Computed values

BLYP+U run on SrHfV2O8 [C2/m, monoclinic], ε_[001] = -1.5%, uniaxial finished: theoretical energy gap = 3.35 eV
vdW-DF2 run on CoAl4 [I4/m, tetragonal] finished: theoretical energy gap = 0.00 eV